First-principles data

We ran r2SCAN on vanadium on the Al site in wurtzite AlN (in its lowest form at each charge) (remark: not checked against measurements) and found that its ε(+/0) − Ev is 2.00 eV, its pressure coefficient of the energy separation from the VBM up to the (+1/0) level is 11 meV/GPa and its pressure coefficient of EC − ε(+1/0) is 31 meV/GPa.
When a Zn atom (bonded to 5 O at 1.96 to 2.20 Å) in a-In–Ga–Zn–O with cation ratio In:Ga:Zn = 1:3:2 (defect-free, quenched sample 8) is calculated with r2SCAN (remark: such values missed their lab check; a learned potential made the glass), the C_Q (e²qQ/h) of ⁶⁷Zn is -5.7 MHz and the ηQ is 0.86.
When Y on the Hf site neighboring Mg on the Hf site (Y_Hf–Mg_Hf) in monoclinic HfO2 (P21/c) (charge 0, spin 1/2, about C1 symmetry, nucleus: Hf with 7 O at 2.09 to 2.26 Å, 3.1 Å from the atom with the most spin) is calculated with HSE06 (remark: the isotropic part lacks core polarization), the ¹⁷⁷Hf isotropic hyperfine parameter a_iso is -6.99 MHz and the ¹⁷⁷Hf anisotropic hyperfine parameter b (A∥ = a + 2b) is 0.32 MHz.
We ran HISS on interstitial F next to interstitial H in wurtzite GaN (P63mc) (net spin 1 μB at charge +1 and 0 μB at charge 0, in a metastable form at charge 0) (remark: the same atoms are lower as another defect; such values missed their lab check) and found that its effective harmonic phonon energy of the q = +1 potential energy curve in the +1/0 configuration coordinate diagram is 38 meV, its relaxation energy in charge state 0, from the equilibrium geometry of charge state +1 is 2.20 eV, its S (q = 0, from the q = +1 geometry) is 43, its effective harmonic phonon energy of the q = 0 potential energy curve in the +1/0 configuration coordinate diagram is 49 meV and its full width at half maximum of the emission band at 0 K for electron capture at charge +1 is 0.38 eV.
We ran HSE06 on Se on Zn's site in zinc-blende ZnSe (F-43m) (net spin 0 μB at charge 0 and 1 μB at charge -1) (remark: one vibration describes it poorly; such values missed their lab check) and found that its S (q = 0, from the q = -1 geometry) is 84, its effective harmonic phonon energy of the q = 0 potential energy curve in the 0/-1 configuration coordinate diagram is 12 meV, its effective harmonic phonon energy of the q = -1 potential energy curve in the 0/-1 configuration coordinate diagram is 10 meV and its spectral width of the emission at T = 0 K (h⁺ capture, initial q = -1) is 0.24 eV.
When C on the Al site neighboring C on the Al site (C_Al–C_Al) in corundum (Al2O3) (charge +4, Ci symmetry) is calculated with PBEsol at r2SCAN's lattice, the 2nd-shortest C-O bond distance at the defect site is 1.271 Å and the minimum C-O bond distance at the defect site is 1.271 Å.
When the second intermediate in the aqueous cleavage of the Sn-O bond of Sn(OH)3-OIn(OH)2(H2O) (a cluster model of an oxide of In, Ga, Zn or Sn, such as IGZO or ITO) by H3PO4 (3 further explicit waters, etchant at 1 mol/L, a path on which the metal first binds the new group; at this point: with the bond whole and a new group other than water on the metal) is calculated with B3LYP-D4/C-PCM, the Sn–O distance to the leaving group is 2.412 Å.
We ran PBEsol on a perovskite CaTiO3/CaZrO3 (111) superlattice (3 and 1 cation planes in turn, stress-free, space group P21/c, pseudocubic axes a ≤ b ≤ c, single domain at 0 K and fixed strain) (remark: the same calculation in r2SCAN+rVV10 missed its lab check; r2SCAN+rVV10 overestimates undoped CaTiO3's permittivity) and found that its mean out-of-plane relative permittivity over a field sweep of ±1 MV cm⁻¹ is 123, its induced polarization perpendicular to the layers at E = 1 MV/cm is 10.83 μC/cm2 and its out-of-plane ESD at 1 MV/cm is 5.12 J/cm³.
When the reaction TiI4(g) + 4 SiH2Cl2(g) → TiSi2(s) + SiCl2(g) + SiI2(g) + 6 HCl(g) + 2 HI(g) is calculated with rev-vdW-DF2 (remark: this method missed its lab check, putting depositions too far uphill), the electronic energy of reaction is 8.48 eV, the reaction Gibbs energy at 200 °C with all gaseous species at partial pressures of 1 bar is 5.09 eV, the reaction Gibbs energy at 300 °C with all gaseous species at partial pressures of 1 bar is 4.44 eV and the reaction Gibbs energy at 400 °C with all gaseous species at partial pressures of 1 bar is 3.79 eV.
When the band of the bend of CH bonded to two C (mixed with the C-C stretch of CH bonded to two C; the 2nd highest in wavenumber of 9 such; one mode per cell) at the reacting site after the step Si-H* + SiPh(OMe)3 → Si-SiPh(OMe)2* + MeOH on Si(100)-(2×1):H with one H bonded to each Si of every dimer (1.2 nm² cell) is calculated with PBEsol (remark: not checked against measurements; the product may have lower forms; rough, from few k-points), the in-plane IR intensity per cell (x + y) is 14 km/mol.
We ran RPBE//rev-vdW-DF2 on the reaction Ru(C6H6)(tmm)* → Ru(CH2C(CH)CH2)(C6H6)* + H* on Ru(0001) precovered with 7.5 CO per nm² (1.59 nm² cell, tmm: trimethylenemethane) (remark: the reactant is unbound in this method, so this means little) and found that its activation energy from the adsorbed reactant is 0.21 eV.
We ran LC-ωPBE-D3(BJ)/SMD//B3LYP-D4 on the transformation of H2O plus Hf(OH)(OSiH3)3 into SiH3(OH) plus Hf(OH)2(OSiH3)2 under aqueous conditions (undissociated molecules at 1 mol/L in pure water, no explicit solvent) (remark: checked against only a few measurements) and found that its Gibbs free energy of reaction at 25 °C is 16.1 kJ mol⁻¹.
When a dangling bond of Ge3≡Ge• type near the Ge(001)/SiO2 interface (0.7 Å into the Ge from interface 1, total charge 0, reaction: Ge• + NH3 → Ge-NH2 + H) is calculated with r2SCAN+rVV10 + transition-state theory with a kT/h prefactor (remark: one path at one site in one model; the released atom ends up bonded, not free; the bonds that change differ from those named; the end differs between HSE06 and r2SCAN; not checked against measurements), the log10 kr (s⁻¹, ZPE-corrected, T = 125 °C) is 2.7 and the log10 kr (s⁻¹, ZPE-corrected, T = 400 °C) is 7.1.
When Sr on the Zr site neighboring C on the O site (Sr_Zr–C_O) in baddeleyite (ZrO2) (charge +2, on the O site with 3 Zr at 2.05 to 2.16 Å) is calculated with r2SCAN (remark: such values missed their lab check), the initial-state O 1s core-level binding energy shift relative to the pristine crystal for an atom 1.7 Å from the defect center is 2.66 eV, the initial-state O 1s core-level binding energy shift relative to the pristine crystal for an atom 2.3 Å from the defect center is 0.02 eV, the initial-state O 1s core-level binding energy shift relative to the pristine crystal for an atom 2.4 Å from the defect center is 0.02 eV, the initial-state O 1s core-level binding energy shift relative to the pristine crystal for an atom 2.7 Å from the defect center is -0.10 eV, the initial-state O 1s core-level binding energy shift relative to the pristine crystal for an atom 2.9 Å from the defect center is 0.19 eV and the initial-state O 1s core-level binding energy shift relative to the pristine crystal for an atom 3.0 Å from the defect center is 0.61 eV.
We ran RPBE on rescaled rev-vdW-DF2 geometries on outward migration of S at the γ-TiAl(110) surface with Al termination (indices of the four-atom cell, 1.5 S atoms/nm², from its most stable site up to 2.15 Å deep to that on the surface) (remark: not checked against measurements; metastable, as a structure with a displaced host atom lies lower; the saddle leads to a state with a displaced host atom) and found that its overall energy barrier without zero-point correction is 0.74 eV.
When [Co(C2O4)2(H2O)2]⁻(aq) (octahedral, singlet, ligand bound by 4 carboxyl O; ligand, in any protonation state: oxalate) is calculated with B3LYP-D4/C-PCM with 12 explicit outer waters, the avg. d(Co–O_carboxyl) is 1.901 Å, the mean cobalt–oxygen distance for inner-sphere water ligands is 1.929 Å, the number of hydrogen bonds donated to outer-sphere water molecules is 4 and the number of solute–outer water hydrogen bonds with the solute as acceptor is 6.
We ran HSE06 on N replacing O near the interface of an amorphous HfO2 layer on amorphous InGa3Zn2O8 (1.9 Å into the amorphous HfO2 from interface 1, at a site bonded to 3 Hf + 1 Zn) (remark: one site in one model; includes a wider rearrangement of the stack; not converged with the cell's size; this method missed its lab check) and found that its Fermi level above the amorphous InGa3Zn2O8 VBM at which charge states +5 and +4 have equal formation energy is 1.96 eV, its trap depth below the conduction band of amorphous InGa3Zn2O8, +5/+4 transition is 0.90 eV, its Fermi level above the amorphous HfO2 VBM at which charge states +5 and +4 have equal formation energy is 1.41 eV, its trap depth below the conduction band of amorphous HfO2, +5/+4 transition is 4.15 eV, its Fermi level above the amorphous InGa3Zn2O8 VBM at which charge states +4 and -1 have equal formation energy is 2.79 eV and its trap depth below the conduction band of amorphous InGa3Zn2O8, +4/-1 transition is 0.07 eV.
We ran HSE06 on an interstitial N atom neighboring S on the C site (N_i–S_C) in 4H-SiC (4H polytype, charge 0, spin 1/2, on the hexagonal site of C, about C1 symmetry, nucleus: N with 1 S at 1.59 Å and 2 Si at 1.71 to 1.73 Å, part of the defect, 3.07 Å from the atom with the most spin) (remark: this charge is never the stable one) and found that its nitrogen-14 hyperfine interaction tensor eigenvalue closest to zero is 0.47 MHz, its ¹⁴N HFC principal value Aii (second largest in magnitude) is 0.48 MHz, its ¹⁴N HFC tensor principal value of greatest magnitude is 0.70 MHz and its core polarisation term of the ¹⁴N isotropic HFCC is 0.10 MHz.
We ran r2SCAN on Ga,P co-doped antipolar orthorhombic Pbca Hf0.5Zr0.5O2 with 6.25% Ga and 6.25% P on the cation sites (stress-free, one quasi-random Hf14Zr14Ga2P2O64 cell) (remark: not checked against measurements) and found that its energy above the polar orthorhombic phase (Pca2_1) is 33.3 meV per formula unit.
We ran ωB97M-V//ωB97X-D3(BJ) on the gas-phase ion-pair formation e⁻ + SbMe2Ph → SbMePh⁺ + CH3⁻ + e⁻ (remark: not checked against measurements) and found that its thermochemical threshold Eth(0 K) is 9.49 eV.
We ran transition-state theory on RPBE with r2SCAN+rVV10's prefactor on Ge/Al(100) (single adatom) (remark: the same calculation in r2SCAN+rVV10 missed its lab check on barriers) and found that its adatom hop rate per path along the easy diffusion direction at 25 °C is 1.6 s⁻¹, its adatom hop rate per path along the easy diffusion direction at 100 °C is 480 s⁻¹, its adatom hop rate per path along the easy diffusion direction at 250 °C is 300000 s⁻¹ and its adatom hop rate per path along the easy diffusion direction at 400 °C is 1.1e+07 s⁻¹.
We ran LDA + Kubo-Greenwood on PBEsol geometries on non-crystalline Co35Ti65 (melt-quenched, begun with parallel moments, atoms at rest, two spin channels in parallel) (remark: the same calculation in PBEsol missed its lab check on glasses; spin mixing could raise it; a learned potential made the glass) and found that its resistivity at 0 K is 155 μΩ cm.
When Cl diffusion along the coincidence interface of Rh(111) with O-terminated α-quartz SiO2(0001) (matched at 13:4 surface cells, rotated by 13.9°, SiO2 strained by -1.5% and -1.5%) is calculated with RPBE (remark: the same calculation in r2SCAN missed its lab check; an idealized interface; may depend on the cell's width), the ΔE(Cl_Rh–V_Rh) vs. the lowest-energy Cl configuration there is 0.00 eV.
We ran HSE06 on r2SCAN geometries on a Zn atom (bonded to 4 O at 1.91 to 2.03 Å) in amorphous GaZnO_x (Ga/Zn = 1/2) (defect-free, quenched sample 7) (remark: such values missed their lab check; a learned potential made the glass; the sign means little, as η is near 1) and found that its C_Q (e²qQ/h) of ⁶⁷Zn is 21.1 MHz.